DFT results

## MoCo₂Ni intermetallic [#123]
PBEsol results
wavenumber of the lowest-lying optical phonon at the Brillouin zone centre (negative if imaginary): 150.8 cm-1

## LaRhH6 [R-3m]
vdW-DF3-opt1 results
wavenumber of the lowest-lying optical phonon at the Brillouin zone centre (negative if imaginary): 84.50 cm-1

## PdNi₂Si₄ (palladium nickel silicide) [#166]
MACE-MPA-0 (machine-learned potential) results
wavenumber of the lowest-lying optical phonon at the Brillouin zone centre (negative if imaginary): 82.22 cm-1

## A-lanthana, -1% uniaxial strain along [11-20]
PBEsol results
wavenumber of the lowest-lying optical phonon at the Brillouin zone centre (negative if imaginary): 103.6 cm-1
mean electronic dielectric constant ε∞: 4.870
n_avg (long-wavelength limit, mean over directions): 2.207
measured: unstrained La2O3 (P-3m1): electronic permittivity = 4 (refractive index squared), refractive index = 1.89 (at 2000 nm)

## MnFe₃In₄ intermetallic [#123]
LDA results
remark: doubtful: it relaxed to a cell whose proportions differ from the given one's by over 8%
wavenumber of the lowest-lying optical phonon at the Brillouin zone centre (negative if imaginary): 74.89 cm-1

## As₂TeSeBr₂ [#6]
PET-OMat-S+D3(BJ) (machine-learned potential) results
wavenumber of the lowest-lying optical phonon at the Brillouin zone centre (negative if imaginary): 59.95 cm-1

## Mg₂LaBiO₆ (magnesium lanthanum bismuth oxide) [#146]
MACE-MPA-0 (machine-learned potential) results
wavenumber of the lowest-lying optical phonon at the Brillouin zone centre (negative if imaginary): 112.6 cm-1

## YNa₂SbO₄ [#10]
MACE-MPA-0 (machine-learned potential) results
wavenumber of the lowest-lying optical phonon at the Brillouin zone centre (negative if imaginary): -188.6 cm-1

## Zn₂Ge₂AsP₂Sb [#1]
PET-MAD-S 1.6 (machine-learned potential) results
wavenumber of the lowest-lying optical phonon at the Brillouin zone centre (negative if imaginary): 77.11 cm-1

## carbon dioxide [#136], at 0.5 GPa
PBEsol+D3 results
wavenumber of the lowest-lying optical phonon at the Brillouin zone centre (negative if imaginary): 105.9 cm-1

## KInS₂ (potassium indium sulfide) [#5]
PET-MAD-S 1.6 (machine-learned potential) results
wavenumber of the lowest-lying optical phonon at the Brillouin zone centre (negative if imaginary): 36.44 cm-1

## Ni4P2O9 [Pnma]
MACE-MPA-0 (machine-learned potential) results
wavenumber of the lowest-lying optical phonon at the Brillouin zone centre (negative if imaginary): 50.24 cm-1

## PbCr2O5 [P21/m]
CHGNet 0.3.0 (machine-learned potential) results
remark: not the ground state
wavenumber of the lowest-lying optical phonon at the Brillouin zone centre (negative if imaginary): 21.30 cm-1

## CBr₂Se₄ [#33], at 1.5 GPa
rVV10 results
wavenumber of the lowest-lying optical phonon at the Brillouin zone centre (negative if imaginary): 19.26 cm-1

## RbCl₃ (rubidium chloride) [#166]
PBEsol results
wavenumber of the lowest-lying optical phonon at the Brillouin zone centre (negative if imaginary): 50.80 cm-1
mean electronic dielectric constant ε∞: 2.490
n_avg (long-wavelength limit, mean over directions): 1.578
optical birefringence (extraordinary minus ordinary): 0.535

## Fe₄CoNi₂ intermetallic [#42]
PET-OMat-S (machine-learned potential) results
wavenumber of the lowest-lying optical phonon at the Brillouin zone centre (negative if imaginary): -57.51 cm-1

## Pt2Mg3 [P-3m1]
vdW-DF2 results
wavenumber of the lowest-lying optical phonon at the Brillouin zone centre (negative if imaginary): 71.84 cm-1

## PdTaF₆ (palladium tantalum fluoride) [#225]
PBEsol results
wavenumber of the lowest-lying optical phonon at the Brillouin zone centre (negative if imaginary): -39.17 cm-1

## SnGe₄S₅ [#12]
SevenNet-l3i5 (machine-learned potential) results
wavenumber of the lowest-lying optical phonon at the Brillouin zone centre (negative if imaginary): -100.9 cm-1

## Zr₄Ti₂MoBi intermetallic [#38]
MACE-MPA-0 (machine-learned potential) results
wavenumber of the lowest-lying optical phonon at the Brillouin zone centre (negative if imaginary): 44.29 cm-1

## Rb₅AgAs₂ (rubidium silver arsenide) [#166]
PET-OMat-S+D3(BJ) (machine-learned potential) results
wavenumber of the lowest-lying optical phonon at the Brillouin zone centre (negative if imaginary): 35.13 cm-1

## Sc4NiPt2Co [R-3m]
PET-OMat-S (machine-learned potential) results
wavenumber of the lowest-lying optical phonon at the Brillouin zone centre (negative if imaginary): 63.55 cm-1

## Ta₂Co₂AlP (tantalum cobalt aluminum phosphide) [#122]
SevenNet-0 (machine-learned potential) results
wavenumber of the lowest-lying optical phonon at the Brillouin zone centre (negative if imaginary): 41.34 cm-1

## Sr₂HfS₄ (strontium hafnium sulfide) [#55]
PET-OMAD-S (machine-learned potential) results
wavenumber of the lowest-lying optical phonon at the Brillouin zone centre (negative if imaginary): 25.39 cm-1

## W2Ru7Pt [P3m1]
PBEsol results
wavenumber of the lowest-lying optical phonon at the Brillouin zone centre (negative if imaginary): 44.66 cm-1

## wurtzite aluminum phosphide [#186], -1.5% biaxial strain in the (0001) plane
LDA results
wavenumber of the lowest-lying optical phonon at the Brillouin zone centre (negative if imaginary): 96.93 cm-1
mean electronic dielectric constant ε∞: 8.426
n_avg (long-wavelength limit, mean over directions): 2.903
optical birefringence (extraordinary minus ordinary): 0.083
measured: unstrained AlP (F-43m): refractive index = 3.03 (near band-gap wavelength); unstrained AlP (cubic, F-43m): electronic permittivity = 7.4

## LiHfRhGe (lithium hafnium rhodium germanide) [#216]
PBEsol results
wavenumber of the lowest-lying optical phonon at the Brillouin zone centre (negative if imaginary): 172.7 cm-1
mean electronic dielectric constant ε∞: 17.13
n_avg (long-wavelength limit, mean over directions): 4.139
optical birefringence (extraordinary minus ordinary): 0.000

## HgZn₅SiO₈ [#71]
SevenNet-0 (machine-learned potential) results
wavenumber of the lowest-lying optical phonon at the Brillouin zone centre (negative if imaginary): -26.42 cm-1

## Rb₂MgHgF₆ (rubidium magnesium mercury fluoride) [#225]
vdW-DF-cx results
wavenumber of the lowest-lying optical phonon at the Brillouin zone centre (negative if imaginary): 21.95 cm-1

## MgRePd₆ intermetallic [#107]
PET-OMat-S (machine-learned potential) results
wavenumber of the lowest-lying optical phonon at the Brillouin zone centre (negative if imaginary): 98.34 cm-1

## TiRhCuSn [F-43m]
HSE06 results
wavenumber of the lowest-lying optical phonon at the Brillouin zone centre (negative if imaginary): 114.2 cm-1

## chalcopyrite lithium gallium telluride
PBEsol results
wavenumber of the lowest-lying optical phonon at the Brillouin zone centre (negative if imaginary): 41.83 cm-1
mean electronic dielectric constant ε∞: 7.577
n_avg (long-wavelength limit, mean over directions): 2.753